The band of the bend of OH bonded to Hf (the higher in wavenumber of 2 such; one mode per cell) at the reacting site after the step O-Hf(NEtMe)(OH)2* + H2O → O-Hf(OH)3* + HNEtMe (earlier: Hf(NEtMe)4 binds at O-H and loses NEtMe as HNEtMe, then H2O replaces the grafted group's NEtMe with OH, releasing HNEtMe (twice)) on α-cristobalite SiO2(101) with 4.9 single silanols per nm² (1.6 nm² cell) was studied in r2SCAN+rVV10 (remark: such values missed their lab check in r2SCAN+rVV10; the product may have lower forms; less sure, as it couples to atoms that were held), where its harmonic wavenumber equals 745 cm-1.